Computed values

c-Si, platinum-sodium pair (Pt_Si–Na_i), charge 0, spin 1/2, about C1 symmetry, nucleus: Si with 4 Si at 2.35 to 2.50 Å and 1 Na at 2.74 Å, 3.89 Å from the atom with the most spin
functional: r2SCAN on HSE06 geometries
remark: the ground state is unsure; the isotropic part lacks core polarization
²⁹Si isotropic hf coupling (A_xx + A_yy + A_zz)/3: -29.4 MHz
anisotropic HF interaction constant b for ²⁹Si (defined by A∥ = a + 2b): -3.72 MHz

4H-SiC in P63mc, B on Si's site next to Cl on C's site, 4H polytype, charge +1, spin 1/2, on the hexagonal site of C and the quasi-cubic site of Si, about C1 symmetry, nucleus: Si with 3 C at 1.83 Å, 1 Cl at 2.48 Å and 3 Si at 2.64 Å, with the most spin
functional: r2SCAN on HSE06 geometries
remark: the isotropic part lacks core polarization
²⁹Si isotropic hf coupling (A_xx + A_yy + A_zz)/3: -122 MHz
anisotropic HF interaction constant b for ²⁹Si (defined by A∥ = a + 2b): -45.3 MHz

low quartz (SiO2), magnesium-potassium pair (Mg_Si–K_i), charge 0, spin 1/2, about C1 symmetry, nucleus: Si with 4 O at 1.60 to 1.63 Å, 1.63 Å from the atom with the most spin
functional: PBEsol on HSE06 geometries
remark: HSE06, which gave the structure, may spread the hole too far; the isotropic part lacks core polarization
²⁹Si isotropic hf coupling (A_xx + A_yy + A_zz)/3: 21.6 MHz
anisotropic HF interaction constant b for ²⁹Si (defined by A∥ = a + 2b): -0.85 MHz